formula; symmetry; system; functional; remark; result
GaRh2V; I4/mmm, No. 139; iron substituting for rhodium, substitution level 1/16; DFT-r2SCAN; -; "average DOS within approximately ±0.4 eV of the Fermi level 0.609 states/eV per atom; spin polarization near EF 13.92 %; total spin moment per cell 4.407 μB; maximum spin magnetic moment on a single atom 2.364 μB"
HfSnS2Te2; P3m1; neutral Te-on-S antisite (next to 3 Hf), 24-atom cell; optB88-vdW; -; average DOS within approximately ±0.4 eV of the Fermi level 0.297 states/eV per atom
Al11In12GeP20Sb4; P3m1, No. 156; -; DFT-PBEsol; -; average DOS within approximately ±0.4 eV of the Fermi level 0.108 states/eV per atom
AlHf3P; Cmcm, No. 63; -; HSEsol; -; average DOS within approximately ±0.4 eV of the Fermi level 0.481 states/eV per atom
PdIrLa2; Fm-3m, No. 225; nickel substituting for iridium, substitution level 1/8; DFT (LDA); -; average DOS within approximately ±0.4 eV of the Fermi level 0.645 states/eV per atom
Ti4Mo2Si5; C2/c; Ga substituting for Si (next to 4 Mo, 2 Si and 4 Ti), 1 in 20; DFT-HSE06; -; average DOS within approximately ±0.4 eV of the Fermi level 0.305 states/eV per atom
Sr3Pd3Si; P-1; neutral Si vacancy, 28-atom cell; DFT-HSE06; doubtful: the average over energy may be far from the value at the Fermi level itself, and can even change the other way; average DOS within approximately ±0.4 eV of the Fermi level 0.388 states/eV per atom
MgCa4; I4/m, No. 87; neutral magnesium on the calcium site, 25 atoms/cell; SG4; -; average DOS within approximately ±0.4 eV of the Fermi level 1.110 states/eV per atom
Ga8As3PSb4; R-3m, No. 166; -; DFT-r2SCAN; -; "average DOS within approximately ±0.4 eV of the Fermi level 0.410 states/eV per atom; alloy formation enthalpy from the C2/m parent compounds Ga2PSb and Ga2AsSb 3.128 meV atom⁻¹"
Zn5Ir6Ge; Cmmm, No. 65; -; DFT-r2SCAN; -; average DOS within approximately ±0.4 eV of the Fermi level 0.423 states/eV per atom
InPd3; Fmmm, No. 69; -; DFT-r2SCAN; -; "average DOS within approximately ±0.4 eV of the Fermi level 0.504 states/eV per atom; Hill shear modulus 49.04 GPa; modulus of elasticity (Hill average) 133.7 GPa; polycrystalline Poisson's ratio ν (Hill average) 0.363; aggregate compressional wave velocity VP 4.505 km s⁻¹; speed of sound (shear waves, polycrystal) 2.091 km s⁻¹"
CaMnIn5; P4/mmm; neutral Ca vacancy, 28-atom cell; DFT-PBEsol; -; "average DOS within approximately ±0.4 eV of the Fermi level 0.526 states/eV per atom; total spin moment per cell 0.000 μB; maximum spin magnetic moment on a single atom 3.362 μB"
Al6NiCo3Ru2; Pmmm, No. 47; neutral nickel on the ruthenium site, 24 atoms/cell; MS-PBEl; -; average DOS within approximately ±0.4 eV of the Fermi level 0.378 states/eV per atom
Ni5Pd4; I4/mmm, No. 139; neutral missing palladium atom, 27 atoms/cell; DFT-PBEsol; -; "average DOS within approximately ±0.4 eV of the Fermi level 1.477 states/eV per atom; spin polarization near EF -60.54 %; total spin moment per cell 15.08 μB; maximum spin magnetic moment on a single atom 0.852 μB"
Ti5Te4; I4/m, No. 87; lithium substituting for titanium (7-fold site), substitution level 1/15; optPBE-vdW; -; average DOS within approximately ±0.4 eV of the Fermi level 0.977 states/eV per atom
In3NiPd2; P4/mmm, No. 123; -; HSEsol; -; average DOS within approximately ±0.4 eV of the Fermi level 0.273 states/eV per atom